Simulation summary

the vacancy left by a missing Al atom in the Al-terminated (111) surface of C15 Al2Lu (unreconstructed surface, lowest-energy termination) was studied in DFT (r2SCAN) (remark: not checked against measurements), where its Vineyard pre-exponential factor equals 26 THz and its modulus of the imaginary vibrational frequency at the saddle point equals 3.7 THz.

Within DFT (r2SCAN), Pd on Si's site paired with one Si vacancy in Pd2Si (P-62m) (remark: not checked against measurements; the vibrations may not be converged with the k-points; may not be converged with the cell's size; the crystal distorts easily, so it may depend on the cell; may be far off, as the crystal is nearly unstable) is found to have an attempt frequency ν* along the c axis (Vineyard) of 7.0 THz.